Relaxed structures from a DFT study of interstitial N near the interface of SiO2 on Si3N4

They can include metastable forms and reference structures, such as a clean host or a free molecule. Learned potentials proposed many of the starting structures, and made any amorphous part.

A periodic cell (H11N82O75Si97, charge -3), relaxed in r2SCAN:
265
Lattice="11.3 0 0 0 11.3 0 0.0291 0.0511 25.4063" pbc="T T T"
O 6.357 10.174 0.105
Si 6.919 8.652 0.246
O 9.074 5.948 0.338
N 1.873 6.535 0.335
Si 3.269 9.773 0.292
O 10.545 10.631 0.308
N 10.774 7.91 0.387
Si 9.702 2.304 0.667
O 5.032 5.962 0.767
N 4.24 8.411 0.794
O 11.154 3.011 0.893
N 1.727 9.322 0.855
Si 1.21 2.066 1.05
N 3.833 11.197 1.04
Si 6.18 4.857 1.075
N 8.367 3.159 1.226
Si 5.564 10.959 1.248
Si 3.533 3.889 1.32
Si 10.067 6.683 1.402
N 6.322 1.094 1.551
O 2.621 2.587 1.63
N 5.146 3.567 1.69
N 9.318 0.925 1.788
N 6.68 7.998 1.82
Si 10.676 11.182 1.881
Si 7.828 1.66 2.018
N 11.284 5.581 1.951
Si 1.605 6.203 1.971
N 0.731 0.932 2.189
N 2.778 5.014 2.337
N 7.186 5.34 2.387
Si 5.09 8.458 2.383
Si 1.378 9.251 2.58
Si 5.576 2.205 2.688
Si 8.122 3.956 2.764
N 9.218 7.232 2.846
N 11.046 9.817 2.832
N 5.264 10.11 2.753
H 10.331 9.104 2.945
Si 3.814 11.082 2.861
Si 7.461 6.972 2.989
N 1.564 7.604 3.074
N 7.14 2.605 3.333
Si 11.062 4.689 3.408
H 3.675 6.948 3.473
N 2.452 10.25 3.49
N 4.352 1.332 3.57
N 9.597 3.898 3.639
N 0.945 3.473 3.7
N 4.469 7.53 3.682
Si 0.766 1.741 3.831
Si 2.449 4.284 3.868
H 9.786 1.901 4.194
N 10.541 1.274 4.431
Si 9.727 6.843 4.512
N 11.223 6.077 4.573
N 6.878 7.431 4.588
N 2.463 5.698 4.752
Si 1.408 6.964 4.751
N 2.02 1.179 4.869
N 8.53 5.665 4.926
H 7.608 2.585 5.03
N 3.492 3.551 4.994
Si 3.587 1.885 5.103
Si 1.994 10.754 5.137
Si 5.301 7.238 5.187
Si 9.166 4.192 5.374
H 5.592 10.781 5.409
N 0.45 10.398 5.714
Si 10.383 0.27 5.764
N 8.204 2.923 5.785
N 9.331 7.789 5.877
Si 3.371 5.012 5.993
N 4.89 5.73 6.018
Si 7.844 6.82 5.959
N 3.186 10.192 6.224
N 9.027 10.634 6.153
N 1.88 7.71 6.259
H 10.983 5.11 6.432
N 5.063 8.329 6.509
N 4.266 1.444 6.598
N 10.267 4.425 6.624
Si 4.727 11.075 6.555
Si 3.365 8.584 6.835
Si 9.261 9.107 6.913
N 6.922 0.998 7.175
N 10.763 0.827 7.3
Si 7.491 2.548 7.274
N 2.325 5.116 7.401
Si 5.898 5.276 7.403
N 7.189 6.332 7.365
Si 0.379 10.625 7.443
N 6.058 3.548 7.468
Si 7.927 11.046 7.501
N 7.656 9.273 7.639
Si 1.89 6.76 7.786
Si 6.025 8.852 7.917
Si 4.824 2.43 8.009
N 10.717 9.292 8.007
N 5.161 10.382 8.059
Si 10.263 3.806 8.198
N 0.573 3.113 8.291
N 1.568 0.177 8.356
N 8.863 2.819 8.402
N 3.221 7.676 8.351
Si 0.414 1.463 8.544
Si 2.028 3.916 8.626
N 3.321 2.881 8.84
N 4.941 5.483 8.822
N 0.628 6.923 8.979
N 8.565 0.041 9.091
Si 0.163 8.551 9.342
Si 4.376 6.948 9.439
Si 5.231 0.051 9.477
N 5.334 1.734 9.486
H 5.266 4.855 9.549
N 5.628 8.122 9.53
Si 9.12 1.599 9.559
N 10.246 4.824 9.576
H 9.326 5.117 9.874
Si 2.207 11.08 9.886
N 10.745 1.278 9.987
N 1.538 9.492 9.995
N 1.744 4.736 10.146
Si 0.293 5.658 10.191
N 3.776 0.092 10.334
Si 3.589 1.944 10.356
N 6.357 10.536 10.463
Si 7.866 11.227 10.624
N 1.839 1.339 10.814
N 10.749 8.538 10.921
N 8.203 1.636 11.01
N 3.871 6.411 11.042
Si 5.847 9.01 10.959
H 8.702 6.798 11.193
Si 2.974 4.88 11.313
Si 0.312 0.984 11.419
Si 0.977 9.142 11.555
N 3.741 3.336 11.665
Si 9.907 7.359 11.817
N 11.161 6.121 11.857
N 4.45 9.035 12.031
O 7.023 8.634 12.058
N 8.583 10.784 12.201
Si 3.692 7.533 12.334
N 0.691 10.64 12.317
Si 8.87 1.193 12.493
N 1.956 7.944 12.45
N 10.54 1.649 12.674
O 2.26 5.326 12.752
Si 1.141 6.49 12.935
O 5.607 4.652 12.998
Si 7.372 9.93 13.012
N 5.984 11.007 13.139
Si 4.481 3.46 13.225
Si 4.505 10.166 13.348
N 9.587 8.04 13.369
H 10.151 8.874 13.511
O 3.11 10.986 13.561
O 5.289 2.175 13.737
O 7.914 1.606 13.768
N 4.581 6.945 13.825
Si 1.516 10.703 13.788
Si 6.396 1.086 14.048
Si 5.948 5.887 13.975
O 7.393 6.694 14.004
Si 11.294 1.897 14.149
O 1.118 3.055 14.164
O 0.814 6.747 14.536
Si 8.363 7.91 14.546
O 0.786 0.563 14.639
O 3.533 3.731 14.602
O 1.293 9.386 14.708
N 7.546 9.424 14.678
N 4.785 9.492 14.959
O 10.228 2.279 15.291
Si 4.447 7.865 15.271
Si 2.187 3.26 15.371
O 6.144 5.1 15.405
Si 1.435 7.961 15.435
O 6.319 0.479 15.575
Si 6.238 10.131 15.649
O 2.962 7.636 15.851
O 9.059 7.748 16.013
O 2.382 1.842 16.216
O 5.541 7.362 16.4
O 1.452 4.304 16.451
Si 6.269 5.952 16.761
Si 10.229 1.988 16.862
O 10.409 5.719 16.858
O 0.753 8.156 16.898
O 8.735 1.512 17.182
O 0.06 0.928 17.294
Si 1.67 0.856 17.333
Si 9.244 6.762 17.265
O 6.159 9.891 17.284
Si 0.17 4.633 17.42
O 7.758 6.095 17.408
O 1.947 10.529 17.44
O 10.573 3.32 17.692
O 5.414 5.125 17.822
Si 1.205 9.202 18.06
O 4.682 2.753 18.373
Si 7.951 1.764 18.554
O 7.262 3.231 18.589
Si 5.832 10.729 18.627
O 6.816 0.679 18.741
O 2.256 1.52 18.706
O 9.649 7.479 18.689
O 11.099 9.677 18.728
O 4.37 0.116 18.773
Si 5.784 3.881 18.756
O 0.611 5.149 18.881
Si 3.815 1.603 19.117
O 2.109 8.381 19.169
Si 9.984 8.83 19.542
O 9.041 1.498 19.711
O 8.577 9.592 19.765
O 6.043 9.831 19.971
O 5.752 4.568 20.217
O 3.873 6.56 20.202
Si 0.759 4.988 20.479
Si 2.539 7.473 20.462
O 3.911 2.094 20.658
O 1.858 3.814 20.683
O 1.353 6.444 20.932
Si 7.398 9.845 20.864
O 10.618 8.742 21.048
Si 4.866 5.608 21.09
Si 8.999 0.994 21.244
O 10.674 4.559 21.264
Si 3.141 3.247 21.49
O 7.701 11.324 21.514
O 10.285 0.073 21.568
O 2.924 8.47 21.69
O 9 2.412 22.031
O 3.99 4.551 21.961
O 5.837 6.53 21.969
O 7.318 8.705 22.005
Si 10.88 9.969 22.115
O 1.164 10.271 22.314
Si 10.077 3.566 22.451
O 2.68 2.476 22.801
Si 6.852 7.404 22.881
Si 2.236 9.225 22.941
O 0.033 2.709 22.967
O 8.146 6.499 23.253
O 10.173 9.51 23.48
Si 1.441 2.972 23.686
O 9.37 4.349 23.676
O 1.485 4.655 23.734
O 1.318 8.175 23.767
O 3.722 6.581 23.973
O 3.267 9.856 24.028
Si 8.384 5.394 24.438
N 6.156 7.81 24.381
Si 2.58 5.549 24.572
H 9.626 1.856 24.702
O 1.54 1.896 24.887
O 6.956 4.82 24.989
Si 4.738 7.21 25.125
Si 10.007 9.311 25.08
O 3.39 4.279 25.166
O 8.486 8.909 25.307
Si 1.131 8.042 25.373

A periodic cell (H11N82O75Si97, charge +1), relaxed in HSE06:
265
Lattice="11.3 0 0 0 11.3 0 0.0291 0.0511 25.4063" pbc="T T T"
O 6.317 10.143 0.127
Si 6.88 8.623 0.233
N 1.811 6.481 0.336
Si 3.228 9.734 0.295
O 10.509 10.586 0.329
O 9.017 5.905 0.362
N 10.735 7.874 0.436
Si 9.657 2.258 0.691
O 5.005 5.926 0.791
N 4.206 8.373 0.802
N 1.692 9.273 0.874
O 11.101 2.959 0.957
Si 1.171 2.033 1.056
Si 6.141 4.805 1.074
N 3.793 11.149 1.077
N 8.317 3.097 1.28
Si 3.498 3.841 1.311
Si 5.526 10.913 1.267
Si 10.026 6.618 1.4
N 6.288 1.038 1.606
O 2.574 2.554 1.672
N 5.106 3.518 1.714
N 9.29 0.882 1.838
N 6.64 7.966 1.824
Si 10.641 11.131 1.88
N 11.227 5.516 1.992
Si 1.545 6.142 1.954
Si 7.795 1.598 2.063
N 0.7 0.887 2.211
N 2.738 4.975 2.326
N 7.126 5.284 2.425
Si 5.047 8.423 2.359
Si 1.322 9.197 2.566
Si 5.539 2.161 2.7
Si 8.053 3.894 2.787
N 5.221 10.061 2.789
Si 7.412 6.924 2.938
N 9.166 7.099 2.897
H 10.295 9.06 2.938
N 11.005 9.781 2.863
Si 3.773 11.021 2.862
N 1.491 7.548 3.071
N 7.093 2.547 3.401
Si 11.004 4.615 3.431
H 3.647 6.888 3.461
N 2.405 10.184 3.508
N 4.322 1.268 3.606
N 0.9 3.424 3.729
N 9.515 3.85 3.715
N 4.418 7.5 3.681
Si 0.729 1.696 3.813
Si 2.401 4.241 3.826
H 9.739 1.815 4.065
N 10.497 1.283 4.458
Si 9.673 6.698 4.524
N 11.18 5.984 4.634
N 6.848 7.362 4.575
N 2.426 5.661 4.721
Si 1.354 6.911 4.704
N 1.978 1.141 4.894
N 3.457 3.526 4.973
Si 3.54 1.864 5.057
H 7.49 2.43 5.142
N 8.469 5.531 5.136
Si 5.261 7.214 5.14
Si 1.913 10.718 5.084
Si 9.083 3.996 5.432
N 0.361 10.414 5.693
Si 10.315 0.303 5.78
N 9.288 7.762 5.839
N 8.131 2.667 5.914
Si 3.321 4.982 5.94
Si 7.807 6.834 5.913
N 4.865 5.687 6.015
N 1.871 7.678 6.203
H 10.928 4.928 6.341
N 3.066 10.138 6.259
H 5.585 10.666 6.288
N 8.962 10.661 6.265
N 5.08 8.287 6.54
N 4.206 1.52 6.632
N 10.248 4.235 6.628
Si 3.365 8.502 6.774
Si 9.319 9.064 6.879
Si 4.336 11.116 6.885
N 10.745 0.828 7.336
N 2.297 5.132 7.366
Si 5.811 5.284 7.4
N 7.017 6.56 7.389
Si 0.375 10.631 7.393
Si 7.498 2.481 7.479
N 6.1 3.556 7.537
Si 1.85 6.764 7.724
N 7.717 9.155 7.728
Si 8.016 10.881 7.719
N 6.826 0.845 7.819
Si 6.342 8.138 7.834
Si 4.739 2.55 7.968
N 10.78 9.274 7.956
N 1.618 0.208 8.246
Si 10.28 3.774 8.234
N 0.61 3.11 8.341
N 3.183 7.672 8.305
Si 0.475 1.459 8.486
N 8.916 2.727 8.492
Si 1.992 4.029 8.632
N 4.278 10.857 8.628
N 4.943 5.532 8.843
N 3.346 3.071 8.852
N 0.612 6.928 8.932
Si 5.731 0.379 9.156
N 8.83 11.183 9.206
Si 0.253 8.567 9.288
Si 2.688 10.827 9.347
Si 4.319 7.01 9.419
N 5.621 8.155 9.446
Si 9.307 1.496 9.611
N 5.302 1.927 9.586
N 10.248 4.835 9.576
H 5.388 5.034 9.606
N 1.74 9.505 9.896
N 10.978 1.244 10.032
H 9.351 4.961 10.02
N 1.742 4.817 10.15
Si 0.27 5.719 10.194
N 6.423 10.66 10.29
Si 3.91 2.478 10.36
N 2.772 1.04 10.629
Si 7.996 11.179 10.69
Si 5.836 9.144 10.831
N 10.902 8.654 10.864
N 8.322 1.593 10.993
N 3.869 6.514 11.013
H 8.791 7.02 11.039
N 1.859 1.478 11.341
Si 2.951 5.052 11.329
Si 1.152 9.177 11.476
Si 0.239 0.776 11.556
N 3.799 3.559 11.672
N 11.175 6.241 11.826
Si 9.966 7.521 11.765
O 7.001 8.755 11.922
N 4.43 9.179 11.891
Si 3.757 7.635 12.312
N 0.787 10.607 12.315
N 8.602 10.793 12.267
N 2.029 8.007 12.423
Si 8.869 1.212 12.55
N 10.545 1.585 12.714
O 2.244 5.412 12.756
Si 1.146 6.594 12.939
O 5.644 4.723 12.992
Si 7.349 9.939 13.023
N 5.995 11.062 13.048
Si 4.51 3.58 13.299
N 9.591 8.185 13.3
Si 4.533 10.22 13.323
H 10.164 9 13.49
O 3.147 11.06 13.474
O 5.257 2.209 13.632
O 7.867 1.691 13.728
N 4.654 7.051 13.74
Si 1.591 10.713 13.827
Si 6.023 5.978 13.938
O 7.463 6.76 13.885
Si 6.365 1.131 14.012
Si 11.306 1.903 14.197
O 1.108 3.072 14.187
O 0.796 6.85 14.508
Si 8.403 7.956 14.52
O 0.819 0.564 14.61
O 3.514 3.781 14.598
O 1.419 9.404 14.711
N 7.505 9.432 14.659
N 4.775 9.535 14.903
Si 4.468 7.899 15.239
O 10.19 2.229 15.28
O 6.196 5.191 15.35
Si 2.171 3.29 15.413
O 6.284 0.502 15.507
Si 1.473 7.986 15.472
Si 6.214 10.161 15.66
O 2.998 7.587 15.794
O 9.113 7.767 15.952
O 2.371 1.864 16.214
O 5.578 7.409 16.335
O 1.452 4.345 16.456
Si 6.297 5.995 16.744
O 10.44 5.771 16.848
Si 10.203 1.998 16.875
O 0.799 8.208 16.908
O 8.718 1.523 17.201
Si 9.272 6.809 17.248
O 0.062 0.964 17.278
O 6.102 9.936 17.266
Si 1.667 0.892 17.371
Si 0.16 4.662 17.435
O 7.78 6.161 17.362
O 1.941 10.569 17.466
O 10.545 3.358 17.636
O 5.44 5.131 17.757
Si 1.203 9.248 18.107
O 4.665 2.785 18.366
Si 7.932 1.777 18.578
O 7.248 3.244 18.593
Si 5.8 10.755 18.645
O 6.798 0.687 18.721
O 2.251 1.575 18.715
Si 5.776 3.905 18.741
O 9.649 7.532 18.657
O 11.082 9.707 18.735
O 4.348 0.15 18.776
O 0.585 5.129 18.903
Si 3.812 1.64 19.132
O 2.092 8.408 19.194
Si 9.963 8.862 19.551
O 9.011 1.497 19.734
O 8.546 9.592 19.779
O 6.017 9.83 19.958
O 5.719 4.614 20.18
O 3.836 6.574 20.214
Si 0.733 4.984 20.505
Si 2.504 7.479 20.48
O 3.909 2.117 20.667
O 1.834 3.82 20.717
O 1.315 6.45 20.932
Si 7.361 9.843 20.871
Si 4.831 5.616 21.085
O 10.594 8.757 21.052
Si 8.95 0.99 21.267
O 10.651 4.55 21.289
Si 3.124 3.25 21.505
O 7.651 11.321 21.519
O 10.225 0.066 21.619
O 2.877 8.47 21.715
O 3.979 4.55 21.965
O 5.799 6.526 21.977
O 7.275 8.702 22.014
O 8.956 2.409 22.05
Si 10.833 9.964 22.138
O 1.111 10.271 22.363
Si 10.042 3.553 22.457
O 2.657 2.462 22.809
Si 6.818 7.392 22.87
O 11.286 2.684 22.991
Si 2.185 9.219 22.956
O 8.099 6.48 23.274
O 10.133 9.463 23.501
Si 1.405 2.942 23.674
O 9.341 4.327 23.698
O 1.453 4.62 23.749
O 1.279 8.158 23.789
O 3.685 6.548 24.002
O 3.22 9.837 24.054
Si 8.343 5.363 24.433
N 6.123 7.778 24.39
Si 2.548 5.506 24.569
H 9.577 1.815 24.73
O 1.503 1.891 24.905
O 6.933 4.768 25.018
Si 4.714 7.165 25.128
Si 9.968 9.269 25.088
O 3.364 4.241 25.173
Si 1.087 7.998 25.377
O 8.455 8.88 25.365

A periodic cell (H11N82O75Si97, net moment 1 μB), relaxed in HSE06:
265
Lattice="11.3 0 0 0 11.3 0 0.0291 0.0511 25.4063" pbc="T T T"
O 6.32 10.138 0.126
Si 6.882 8.617 0.235
N 1.813 6.474 0.339
Si 3.233 9.726 0.297
O 10.511 10.581 0.327
O 9.023 5.901 0.358
N 10.737 7.866 0.434
Si 9.658 2.253 0.692
O 5.012 5.918 0.786
N 4.21 8.366 0.803
O 11.104 2.952 0.946
N 1.695 9.266 0.873
Si 1.173 2.025 1.055
Si 6.146 4.798 1.076
N 3.797 11.142 1.075
N 8.321 3.095 1.281
Si 3.501 3.834 1.312
Si 5.529 10.908 1.269
Si 10.029 6.612 1.405
N 6.291 1.035 1.602
O 2.578 2.544 1.665
N 5.109 3.512 1.71
N 9.289 0.875 1.83
N 6.644 7.959 1.821
Si 10.643 11.127 1.882
N 11.227 5.509 1.993
Si 1.546 6.136 1.96
Si 7.796 1.596 2.063
N 0.7 0.881 2.207
N 2.737 4.965 2.323
N 7.13 5.279 2.422
Si 5.051 8.417 2.363
Si 1.326 9.191 2.569
Si 5.54 2.154 2.702
Si 8.057 3.891 2.792
N 5.226 10.056 2.786
Si 7.414 6.919 2.944
N 9.169 7.098 2.894
H 10.297 9.057 2.949
N 11.008 9.773 2.856
Si 3.776 11.018 2.866
N 1.494 7.541 3.071
N 7.094 2.543 3.396
Si 11.005 4.611 3.44
H 3.645 6.889 3.464
N 2.409 10.18 3.504
N 4.327 1.263 3.604
N 0.9 3.416 3.724
N 9.516 3.845 3.721
N 4.423 7.492 3.679
Si 0.731 1.687 3.818
Si 2.402 4.233 3.829
H 9.748 1.835 4.099
N 10.499 1.267 4.454
Si 9.676 6.699 4.527
N 11.182 5.981 4.631
N 6.847 7.366 4.571
N 2.429 5.654 4.716
Si 1.361 6.906 4.713
N 1.985 1.134 4.885
N 3.46 3.52 4.966
Si 3.546 1.858 5.069
N 8.463 5.537 5.119
Si 5.261 7.209 5.147
Si 1.918 10.711 5.091
H 7.481 2.432 5.151
Si 9.073 4.003 5.442
N 0.368 10.409 5.693
Si 10.325 0.297 5.791
N 9.293 7.761 5.837
N 8.124 2.672 5.916
Si 3.324 4.975 5.943
Si 7.809 6.839 5.912
N 4.87 5.679 6.006
N 1.878 7.67 6.204
N 3.073 10.131 6.249
H 5.577 10.671 6.262
N 8.966 10.655 6.26
H 10.905 4.952 6.365
N 5.082 8.281 6.539
N 4.206 1.518 6.634
N 10.225 4.256 6.642
Si 3.369 8.503 6.786
Si 9.332 9.063 6.885
Si 4.338 11.113 6.892
N 10.759 0.826 7.335
N 2.299 5.12 7.361
Si 5.812 5.271 7.399
N 7.017 6.552 7.381
Si 0.393 10.633 7.403
Si 7.488 2.472 7.485
N 6.092 3.548 7.534
Si 1.857 6.75 7.728
N 7.719 9.144 7.714
Si 8.009 10.874 7.712
N 6.823 0.836 7.81
Si 6.344 8.131 7.836
N 10.791 9.269 7.949
Si 4.725 2.548 7.998
Si 10.274 3.764 8.243
N 1.628 0.201 8.257
N 0.602 3.111 8.323
N 3.192 7.656 8.305
Si 0.487 1.456 8.504
N 8.911 2.716 8.488
Si 1.991 4.013 8.635
N 4.288 10.827 8.614
N 4.943 5.522 8.835
N 3.328 3.054 8.861
N 0.611 6.919 8.919
Si 5.718 0.373 9.157
N 8.824 11.164 9.192
Si 0.274 8.566 9.285
Si 4.326 6.995 9.424
N 5.63 8.139 9.446
Si 2.704 10.868 9.408
Si 9.311 1.474 9.599
N 5.282 1.917 9.583
N 10.245 4.833 9.579
H 5.337 4.976 9.592
N 1.744 9.496 9.885
N 10.96 1.24 10.016
N 1.748 4.822 10.143
H 9.362 4.92 10.059
Si 0.276 5.713 10.188
N 6.425 10.649 10.286
Si 3.823 2.356 10.376
N 2.899 0.883 10.657
Si 7.999 11.167 10.68
Si 5.841 9.136 10.828
N 10.907 8.642 10.855
N 8.323 1.577 10.981
N 3.879 6.497 11.015
H 8.797 7.007 11.039
N 1.9 1.525 11.327
Si 2.965 5.018 11.321
Si 0.33 0.848 11.526
Si 1.153 9.191 11.466
N 3.823 3.537 11.651
N 11.182 6.23 11.822
Si 9.978 7.513 11.754
O 7.012 8.744 11.917
N 4.445 9.16 11.896
Si 3.758 7.623 12.306
N 0.786 10.617 12.296
N 8.618 10.778 12.254
N 2.034 8.006 12.417
Si 8.902 1.198 12.527
N 10.567 1.602 12.691
O 2.256 5.403 12.747
Si 1.159 6.588 12.924
O 5.657 4.714 12.99
Si 7.364 9.934 13.009
N 6.01 11.052 13.046
Si 4.52 3.559 13.265
N 9.605 8.173 13.294
Si 4.54 10.217 13.311
H 10.165 9.001 13.468
O 3.16 11.043 13.503
O 5.286 2.208 13.64
O 7.897 1.672 13.713
N 4.658 7.038 13.745
Si 1.59 10.722 13.795
Si 6.025 5.967 13.934
O 7.468 6.751 13.89
Si 6.392 1.124 13.996
Si 0.019 1.907 14.172
O 1.103 3.093 14.196
O 0.811 6.842 14.5
Si 8.416 7.949 14.507
O 0.837 0.576 14.602
O 3.53 3.767 14.584
N 7.527 9.427 14.65
O 1.393 9.416 14.698
N 4.8 9.529 14.897
Si 4.478 7.899 15.233
O 10.2 2.218 15.268
Si 2.188 3.292 15.397
O 6.205 5.187 15.352
Si 1.476 7.999 15.447
O 6.314 0.499 15.499
Si 6.236 10.158 15.64
O 3.002 7.614 15.787
O 9.12 7.76 15.947
O 2.386 1.868 16.212
O 5.574 7.404 16.346
O 1.48 4.348 16.459
Si 6.304 5.995 16.74
O 10.45 5.763 16.845
Si 10.221 1.991 16.856
O 0.805 8.204 16.895
O 8.737 1.52 17.2
Si 9.281 6.803 17.238
O 0.075 0.955 17.276
O 6.13 9.936 17.254
Si 1.681 0.888 17.353
Si 0.179 4.657 17.421
O 7.788 6.158 17.364
O 1.955 10.564 17.461
O 10.567 3.35 17.622
O 5.456 5.129 17.763
Si 1.214 9.241 18.089
O 4.684 2.779 18.369
Si 7.952 1.773 18.574
O 7.266 3.239 18.599
Si 5.821 10.75 18.628
O 6.817 0.684 18.725
O 2.266 1.564 18.706
Si 5.793 3.901 18.74
O 9.659 7.525 18.652
O 11.097 9.7 18.733
O 4.368 0.145 18.769
O 0.59 5.122 18.897
Si 3.824 1.632 19.122
O 2.098 8.4 19.187
Si 9.978 8.853 19.543
O 9.027 1.491 19.734
O 8.561 9.585 19.778
O 6.032 9.824 19.946
O 5.732 4.607 20.183
O 3.842 6.567 20.211
Si 0.738 4.977 20.496
Si 2.509 7.472 20.472
O 3.912 2.106 20.662
O 1.836 3.81 20.713
O 1.321 6.441 20.927
Si 7.371 9.836 20.863
O 10.604 8.749 21.048
Si 4.837 5.608 21.081
Si 8.961 0.982 21.265
O 10.655 4.543 21.284
Si 3.128 3.241 21.498
O 7.661 11.313 21.516
O 10.235 0.058 21.622
O 2.88 8.459 21.712
O 8.964 2.401 22.05
O 3.983 4.541 21.957
O 5.801 6.52 21.977
O 7.278 8.695 22.007
Si 10.841 9.954 22.137
O 1.118 10.26 22.364
Si 10.048 3.547 22.454
O 2.661 2.457 22.805
Si 6.82 7.388 22.87
O 11.293 2.682 22.988
Si 2.191 9.207 22.957
O 8.101 6.474 23.271
O 10.14 9.453 23.5
Si 1.412 2.938 23.674
O 9.345 4.325 23.691
O 1.458 4.616 23.748
O 1.283 8.147 23.79
O 3.687 6.543 24.003
O 3.226 9.826 24.054
Si 8.347 5.359 24.433
N 6.125 7.775 24.387
Si 2.551 5.502 24.574
H 9.573 1.815 24.727
O 1.508 1.885 24.901
O 6.938 4.762 25.015
Si 4.718 7.16 25.129
Si 9.972 9.262 25.089
O 3.368 4.235 25.172
Si 1.09 7.991 25.38
O 8.456 8.875 25.355
